First-principles data

| Formula | System | Theory | Remark | Result |
|---|---|---|---|---|
| Mo(110)/w-Al$_{0.75}$Y$_{0.25}$N(0001)/Mo(110) capacitor in short circuit | 8 cation planes thick, ordered alloy with zigzag chains of the rarer cation, bcc Mo strained to fit the film, single domain, planes counted from the interface that the polarization points away from | r2SCAN+rVV10 | not checked against measurements; the electrode is strained by up to 5.1%; an interface reacted | out-of-plane polar displacement of cations relative to anions in cation layer 1 0.60 Å; out-of-plane polar displacement of cations relative to anions in cation layer 2 0.59 Å; out-of-plane polar displacement of cations relative to anions in cation layer 3 0.59 Å; out-of-plane polar displacement of cations relative to anions in cation layer 4 0.59 Å; out-of-plane polar displacement of cations relative to anions in cation layer 5 0.59 Å; out-of-plane polar displacement of cations relative to anions in cation layer 6 0.60 Å |
| a shorted capacitor of tetragonal (P4mm) PbTiO3 (001) between Au(001) electrodes | 17 cation planes thick, ending in PbO, fcc Au strained to fit the film, abrupt single-domain model, planes counted from the interface that the polarization points away from | r2SCAN+rVV10 | not checked against measurements; the electrode is strained by up to 5.7% | out-of-plane polar displacement of cations relative to anions in cation layer 1 0.35 Å; out-of-plane polar displacement of cations relative to anions in cation layer 2 0.20 Å; out-of-plane polar displacement of cations relative to anions in cation layer 3 0.33 Å; out-of-plane polar displacement of cations relative to anions in cation layer 4 0.24 Å; out-of-plane polar displacement of cations relative to anions in cation layer 5 0.31 Å; out-of-plane polar displacement of cations relative to anions in cation layer 6 0.25 Å |
| short-circuited TiN(111)/Hf$_{0.5}$Zr$_{0.5}$O$_{2}$(001)/TiN(111) capacitor with a polar Pca2_1 film and N-terminated electrodes | 8 cation planes thick, ordered alloy, rock-salt TiN strained to fit the film, abrupt single-domain model, polarization counted from cubic fluorite, with 1/2 O added for each outermost cation at its top interface, polarized away from the top interface, planes counted from the interface that the polarization points away from | r2SCAN+rVV10 | not checked against measurements; an electrode reconstructed | out-of-plane polar displacement of cations relative to anions in cation layer 1 0.23 Å; out-of-plane polar displacement of cations relative to anions in cation layer 2 0.32 Å; out-of-plane polar displacement of cations relative to anions in cation layer 3 0.33 Å; out-of-plane polar displacement of cations relative to anions in cation layer 4 0.34 Å; out-of-plane polar displacement of cations relative to anions in cation layer 5 0.35 Å; out-of-plane polar displacement of cations relative to anions in cation layer 6 0.36 Å |
| short-circuited Cu(001)/PbZr$_{0.5}$Ti$_{0.5}$O$_{3}$(001)/Cu(001) capacitor with a tetragonal P4mm film | 16 cation planes thick, ending in (Zr,Ti)O2 below and PbO above, ordered alloy, fcc Cu strained to fit the film, single domain, polarized toward the top interface, planes counted from the interface that the polarization points away from | r2SCAN+rVV10 | not checked against measurements | out-of-plane polar displacement of cations relative to anions in cation layer 1 0.37 Å; out-of-plane polar displacement of cations relative to anions in cation layer 2 0.43 Å; out-of-plane polar displacement of cations relative to anions in cation layer 3 0.35 Å; out-of-plane polar displacement of cations relative to anions in cation layer 4 0.46 Å; out-of-plane polar displacement of cations relative to anions in cation layer 5 0.35 Å; out-of-plane polar displacement of cations relative to anions in cation layer 6 0.47 Å |
| orthorhombic (Pca2_1) ZrO$_{2}$(001) ferroelectric capacitor with W(110) electrodes at zero bias | 8 cation planes thick, bcc W strained to fit the film, abrupt single-domain model, polarization counted from cubic fluorite, with 1/2 O added for each outermost cation at its top interface, polarized away from the top interface, planes counted from the interface that the polarization points away from | r2SCAN+rVV10 | not checked against measurements | out-of-plane polar displacement of cations relative to anions in cation layer 1 0.30 Å; out-of-plane polar displacement of cations relative to anions in cation layer 2 0.29 Å; out-of-plane polar displacement of cations relative to anions in cation layer 3 0.31 Å; out-of-plane polar displacement of cations relative to anions in cation layer 4 0.31 Å; out-of-plane polar displacement of cations relative to anions in cation layer 5 0.31 Å; out-of-plane polar displacement of cations relative to anions in cation layer 6 0.32 Å |
| metal-ferroelectric-metal stack of (111)-oriented Pca2_1 Hf$_{0.5}$Zr$_{0.5}$O$_{2}$ and Pt(111) electrodes at zero bias | 6 cation planes thick, ordered alloy, fcc Pt strained to fit the film, abrupt single-domain model, polarization counted from cubic fluorite, with 1/2 O removed for each outermost cation at its top interface, polarized toward the top interface, planes counted from the interface that the polarization points away from | r2SCAN+rVV10 | not checked against measurements; an electrode reconstructed | out-of-plane polar displacement of cations relative to anions in cation layer 1 0.11 Å; out-of-plane polar displacement of cations relative to anions in cation layer 2 0.16 Å; out-of-plane polar displacement of cations relative to anions in cation layer 3 0.15 Å; out-of-plane polar displacement of cations relative to anions in cation layer 4 0.15 Å; out-of-plane polar displacement of cations relative to anions in cation layer 5 0.16 Å |
| a shorted capacitor of polar (Pca21) Hf0.5Zr0.5O2 (111) between Ru(0001) electrodes | 6 cation planes thick, ordered alloy, hcp Ru strained to fit the film, single domain, polarization counted from cubic fluorite, with Ga in place of all the outermost cations and 1/2 O removed for each outermost cation at its top interface, polarized toward the top interface, planes counted from the interface that the polarization points away from | r2SCAN+rVV10 | not checked against measurements; an interface reacted | out-of-plane polar displacement of cations relative to anions in cation layer 1 0.18 Å; out-of-plane polar displacement of cations relative to anions in cation layer 2 0.21 Å; out-of-plane polar displacement of cations relative to anions in cation layer 3 0.20 Å; out-of-plane polar displacement of cations relative to anions in cation layer 4 0.21 Å; out-of-plane polar displacement of cations relative to anions in cation layer 5 0.19 Å |
| short-circuited thin-film capacitor of (001)-oriented P4mm PbTiO$_{3}$ contacted by the RuO$_{2}$ planes of two SrRuO$_{3}$(001) electrodes | 17 cation planes thick, PbO-terminated, cubic perovskite SrRuO$_{3}$ electrodes strained to the film, abrupt single-domain model, with Ca replacing all outermost cations at the top interface, P pointing away from the top interface, planes counted from the top interface | r2SCAN+rVV10 | not checked against measurements | out-of-plane polar displacement of cations relative to anions in cation layer 1 0.35 Å; out-of-plane polar displacement of cations relative to anions in cation layer 2 0.23 Å; out-of-plane polar displacement of cations relative to anions in cation layer 3 0.29 Å; out-of-plane polar displacement of cations relative to anions in cation layer 4 0.22 Å; out-of-plane polar displacement of cations relative to anions in cation layer 5 0.28 Å; out-of-plane polar displacement of cations relative to anions in cation layer 6 0.23 Å |
| capacitor at V = 0 (film: wurtzite Al$_{0.67}$Sc$_{0.33}$N (0001), both electrodes: IrAl (001) with Ir termination) | 8 cation planes thick, ordered alloy with zigzag chains of the rarer cation, CsCl-type IrAl strained to fit the film, abrupt single-domain model, polarized from bottom to top, with one N moved from the film's outermost layer into the electrode at the bottom interface, one per 83 Å², neutral cell, planes counted from the interface that the polarization points away from | r2SCAN+rVV10 | not checked against measurements; the electrode is strained by up to 5.7% | out-of-plane polar displacement of cations relative to anions in cation layer 1 0.41 Å; out-of-plane polar displacement of cations relative to anions in cation layer 2 0.48 Å; out-of-plane polar displacement of cations relative to anions in cation layer 3 0.48 Å; out-of-plane polar displacement of cations relative to anions in cation layer 4 0.49 Å; out-of-plane polar displacement of cations relative to anions in cation layer 5 0.49 Å; out-of-plane polar displacement of cations relative to anions in cation layer 6 0.49 Å |
| short-circuited Al(001)/PbZr$_{0.5}$Ti$_{0.5}$O$_{3}$(001)/Al(001) capacitor with a tetragonal P4mm film | 16 cation planes thick, ending in (Zr,Ti)O2 below and PbO above, ordered alloy, fcc Al strained to fit the film, abrupt single-domain model, polarized away from the top interface, planes counted from the interface that the polarization points away from | r2SCAN+rVV10 | not checked against measurements | out-of-plane polar displacement of cations relative to anions in cation layer 1 0.62 Å; out-of-plane polar displacement of cations relative to anions in cation layer 2 0.33 Å; out-of-plane polar displacement of cations relative to anions in cation layer 3 0.45 Å; out-of-plane polar displacement of cations relative to anions in cation layer 4 0.34 Å; out-of-plane polar displacement of cations relative to anions in cation layer 5 0.46 Å; out-of-plane polar displacement of cations relative to anions in cation layer 6 0.34 Å |
| shorted capacitor of wurtzite Al0.67Sc0.33N (0001) on Pt(111) and under Zr-ended ZrN(111) | 8 cation planes thick, ordered alloy with zigzag chains of the rarer cation, fcc Pt and rock-salt ZrN strained to fit the film, abrupt single-domain model, polarized away from the top interface, planes counted from the interface that the polarization points away from | r2SCAN+rVV10 | not checked against measurements | out-of-plane polar displacement of cations relative to anions in cation layer 1 0.55 Å; out-of-plane polar displacement of cations relative to anions in cation layer 2 0.54 Å; out-of-plane polar displacement of cations relative to anions in cation layer 3 0.54 Å; out-of-plane polar displacement of cations relative to anions in cation layer 4 0.54 Å; out-of-plane polar displacement of cations relative to anions in cation layer 5 0.54 Å; out-of-plane polar displacement of cations relative to anions in cation layer 6 0.54 Å |